Simulation summary

1. Ge₃SSe₂ [I4/mmm, No. 139]: PBE B_0 59 GPa
2. Ba₂SrTi₃O₉ [Cmmm, No. 65]: rigid-ion Morse (force field) B_0 164 GPa
3. Mn₂ZrTiO₆ [R3, No. 146]: PET-OMat-S (machine-learned potential) B_0 142 GPa
4. YAlN₂ [P3m1, No. 156]: PBEsol B_0 140 GPa
5. LiBeP [P4/nmm, No. 129], in the LiBeAs lattice: PET-OMat-S (machine-learned potential) B_0 40 GPa
6. SrMgS₂ [R3̄m, No. 166]: PBEsol B_0 64 GPa
7. TiAgPt₂ [P4/mmm, No. 123]: PET-OMat-S (machine-learned potential) B_0 174 GPa
8. VNiP [F-43m]: PBEsol B_0 180 GPa
9. CsTlSnF₆ [P3m1, No. 156]: SevenNet-l3i5 (machine-learned potential) B_0 11 GPa
10. fcc Ir [Fm-3m]: GFN1-xTB (tight binding) B_0 214 GPa; vs observed: bulk modulus 355 GPa (fcc)
11. TaW₆Mo [R3̄m, No. 166]: EAM (force field) B_0 286 GPa
12. Ta₆AuCu [Pm3̄, No. 200]: SevenNet-l3i5 (machine-learned potential) B_0 189 GPa
13. Pt₇Ni [P2/m, No. 10]: MACE-MPA-0 (machine-learned potential) B_0 247 GPa
14. In₅P₃Sb₂ [I4̄m2, No. 119]: SevenNet-0 (machine-learned potential) B_0 43 GPa
15. γ′-Ni₃Al: EAM (force field) B_0 114 GPa; vs observed: bulk modulus 174 GPa
16. Si₅Ge₇ [P3, No. 143]: GFN1-xTB (tight binding) B_0 75 GPa
17. WPt [P4/nmm, No. 129]: PBEsol B_0 306 GPa
18. TiVMoN3 [P3m1]: PET-OMat-S (machine-learned potential) B_0 288 GPa
19. L12 ScGa₃ [Pm3̄m, No. 221], in the ScAl₃ lattice: vdW-DF-cx B_0 74 GPa
20. SrZnO2 [P4/mmm]: MACE-MPA-0 (machine-learned potential) B_0 107 GPa
21. rock-salt AgBr [Fm-3m]: r2SCAN B_0 46 GPa; vs observed: bulk modulus 40.6 GPa
22. wurtzite CdS [P6₃mc, No. 186]: PBE+rVV10L B_0 57 GPa; vs observed: bulk modulus 61.5 GPa
23. MgS [F-43m]: LDA B_0 62 GPa; vs observed: MgS (Fm-3m): bulk modulus 78.9 GPa
24. CuRh₂N₂Cl₂ [R3m, No. 160]: PET-OMAD-S (machine-learned potential) B_0 120 GPa
25. CSi₇ [P4̄m2, No. 115]: r2SCAN B_0 111 GPa
26. NiAs-type AlAs: PBEsol B_0 91 GPa; vs observed: bulk modulus 73 GPa (NiAs type, high-pressure phase, extrapolated to zero pressure, EDXD)
27. In₈N₇As [R3, No. 146]: PET-OMat-S (machine-learned potential) B_0 98 GPa
28. Al₂SeS [Pmn2₁, No. 31]: MACE-MPA-0 (machine-learned potential) (remark: doubtful: it relaxed to a cell whose proportions differ from the given one's by over 8%) B_0 41 GPa
29. Cs4Pb3GeBr12 [Im-3m]: MACE-MPA-0 (machine-learned potential) B_0 21 GPa
30. NbTaGe₂ [P4/mmm, No. 123]: PET-MAD-S 1.6 (machine-learned potential) B_0 148 GPa
31. CSi₃ [P4̄m2, No. 115]: LDA B_0 133 GPa
32. cubic ScLaO₃, in the ScInO₃ lattice: r2SCAN B_0 191 GPa